DFT results

1. In2O3(111) (bixbyite, hydroxylated, bridging OH: 3.4 nm⁻²), C atom (in C12H33HfN4; bonded to 3 H and C; one of 4 alike) of reacted Hf(NEtMe)4 (turned into C12H33HfN4 (with H from the slab, on O)), θ = 0.56 nm⁻²: r2SCAN+rVV10 (remark: other products may be lower) bonded C–H distance 1.09 angstrom, length of the C–C bond 1.52 angstrom, z − z(top heavy atom of the adsorbate-free surface) 2.5 angstrom
2. amorphous In-Ga mixed oxide with a molar In-to-Ga ratio of 1:2, Ga atom (bonded to 4 O at 1.79 to 1.87 Å), non-defective cell, melt-quench realization 4: r2SCAN with semicore states (remark: such values missed their lab check; a learned potential made the glass) ⁷¹Ga C_Q -20.8 MHz
3. Ta2C in P-3m1, Bi migration by the vacancy mechanism, on Ta's site, paired with a vacancy of Ta: RPBE on r2SCAN geometries (remark: not checked against measurements; activation energies built on it missed their lab check) in-plane migration barrier, (001) plane 5.29 eV, upper bound on the 3D migration barrier 7.33 eV, E_saddle,max (solute hops) − E_min (solute–vacancy pair) 5.29 eV
4. wurtzite AlN in P63mc, Zn on Al's site next to Zr on Al's site, charge 0, atom: N with 2 Al at 1.86 Å, 1 Zr at 2.01 Å and 1 Zn at 2.06 Å, 2.0 Å from the defect: PBEsol ΔSCF on r2SCAN geometries (remark: such values missed their lab check) N 1s core-level shift (CLS) referenced to the ideal bulk crystal -0.22 eV
5. monoclinic ZrO2, complex of the hydrogen interstitial and an aluminum atom occupying a zirconium lattice site (H_{i}–Al_{Zr}), charge +1, spin 1/2, about C1 symmetry, nucleus: O with 4 Zr at 2.15 to 2.33 Å, 2.54 Å from the atom with the most spin: PBEsol on HSE06 geometries (remark: a lower, rearranged state exists) a_iso(¹⁷O) -4.72 MHz, electron–nuclear dipolar coupling constant T for ¹⁷O (A∥ = A_iso + 2T) -5.09 MHz, ¹⁷O quadrupolar coupling constant C_Q -0.83 MHz, net spin within the atom's Voronoi cell 0.030 electrons
6. WSi2 in I4/mmm, no. 139, F bound to the W vacancy, F neighboring 1 Si, incl. W vacancy formation, μ_F from F2(g), μ_W from pure W: PBEsol on rescaled r2SCAN geometries (remark: not checked against measurements; vacancy energies converge slowly with the cell's size in this crystal) solution energy E_sol excluding zero-point energy 1.59 eV, ZPE-corrected solution energy (ZPE from r2SCAN) 1.62 eV
7. 2×1-reconstructed 3C-SiC(001) surface, otherwise fully H-terminated, reaction SiH4(g) → SiH3* + H* (dissociative adsorption) at the two atoms of one dimer (bare Si and bare Si), A = 1.52 nm² per surface cell: transition-state theory on HSE06-D3(BJ)//r2SCAN+rVV10 (remark: r2SCAN+rVV10 missed its lab check on barriers) common logarithm of the barrier-crossing frequency per free site, in s⁻¹, from the gas at 1 Torr and 1350 °C 4.7, common logarithm of the barrier-crossing frequency per free site, in s⁻¹, from the gas at 1 Torr and 1600 °C 4.5, lg(k/s⁻¹), adsorbed state → TS, at 1100 °C 12.1, lg(k/s⁻¹), adsorbed state → TS, at 1350 °C 12.2, lg(k/s⁻¹), adsorbed state → TS, at 1600 °C 12.2
8. fluorine substituting for oxygen in amorphous indium gallium zinc oxide (In:Ga:Zn = 4:1:1), at an O site with original bond lengths of 1.85 and 1.87 Å (Ga–O) and 2.13 Å (In–O): HISS (remark: a learned potential made the glass; not checked against measurements; one site in one model) Fermi level, counted upwards from the conduction band minimum, at which the ion takes two electrons and parts into a neutral O vacancy and a distant ion (charge +1) 0.56 eV
9. Hf(HCl)(NH2)Cl2* fragmentation step giving Hf(NH2)Cl2* + HCl* on a HfN(100) slab with an Hf/N mixed termination: harmonic transition-state theory on r2SCAN+rVV10//rev-vdW-DF2 (remark: the same calculation in rev-vdW-DF2 missed its lab check on barriers; freeing the products takes more than this barrier; a reactant or product has no intact minimum; further bonds break past the saddle) lg(k_fwd/s⁻¹) at 200 °C 9.0, lg(k_fwd/s⁻¹) at 300 °C 9.6, lg(k_fwd/s⁻¹) at 400 °C 10.0
10. Zn-Zr co-doped wurtzite Al0.75Sc0.25N with 8.33% Zn and 8.33% Zr on the cation sites, zero external stress, single Al28Sc12Zr4Zn4N48 SQS cell, concerted ferroelectric switching via layered hexagonal geometry: PBEsol (remark: the same calculation in r2SCAN+rVV10 missed its lab check; real films switch at far lower fields) E_c (intrinsic, max. path slope, forward) 8.0 MV/cm, backward intrinsic coercive field (maximum-slope estimate from the switching path) 7.7 MV/cm
11. the gas-phase protolysis GeH4 + H2O2 → GeH3OOH + H2: ωB97M-V//ωB97X-D3(BJ) Eckart tunneling coefficient of the highest-lying transition state at 100 °C 4.2, Eckart tunneling coefficient of the highest-lying transition state at 200 °C 2.2, Eckart tunneling coefficient of the highest-lying transition state at 300 °C 1.7, Eckart tunneling coefficient of the highest-lying transition state at 400 °C 1.4
12. interstitial H near the Al2O3/Al0.25Ga0.75N(0001) interface, 2.4 Å into the Al0.25Ga0.75N from interface 2, the N face, (000-1), of Al0.25Ga0.75N against Al2O3, bonded to 1 N at charge +1, bonded to 2 Al + 1 Ga at charge -1: r2SCAN (remark: one site in one model; one charge is only metastable; the same calculation in HSE06 missed its lab check) ε(+1/0) − E_VBM, Al0.25Ga0.75N 3.88 eV
13. perovskite CaTiO3 with 4 Nd for Ca and 4 Al for Ti in 8 formula units, one quasi-random cell, stress-free, space group P1, pseudocubic axes a ≤ b ≤ c, single domain at 0 K and fixed strain: PBEsol (remark: the same calculation in r2SCAN+rVV10 missed its lab check; the perovskite cell's tilts and polarity may come from its cation order; the cell is polar, so this may be a frozen ferroelectric's response; r2SCAN+rVV10 overestimates undoped CaTiO3's permittivity) static relative permittivity ε_r (lowest principal value) 33.9, intermediate principal value of the static permittivity tensor 43.3, largest eigenvalue of the static dielectric tensor 46.5
14. vapor-phase conversion of IrCl(CO)3 to Ir((CH3)3CNH)(CO)3 by protonolysis with (CH3)3CNH2 (byproduct HCl): r2SCAN-D4//ωB97X-D3(BJ) (remark: the same calculation in ωB97M-V missed its lab check on transition metals' reaction enthalpies) H(products) − H(reactants) at 298 K 79.0 kJ mol⁻¹
15. bare Co(0001) surface, ordered monolayer of the phosphonic acid C18H39O3P (R-PO(OH)2 → RPO3H* + ½ H2, R = octadecyl): r2SCAN+rVV10 on rev-vdW-DF2 geometries (remark: not checked against measurements; a small difference, which magnifies errors) reaction energy per additional molecule as coverage goes from 3.17 to 3.81 nm⁻² (negative if favourable) -3.6 eV, reaction energy per additional molecule as coverage goes from 3.81 to 4.76 nm⁻² (negative if favourable) -3.1 eV
16. c-boron nitride, Zn at the B position, charge 0, spin 1/2, about C3v symmetry, nucleus: B with 4 N at 1.53 to 1.57 Å, 1.53 Å from the atom with the most spin, mean of 3 alike: r2SCAN on HSE06 geometries e²qQ/h for ¹¹B 0.30 MHz, net spin within the atom's Voronoi cell -0.005 electrons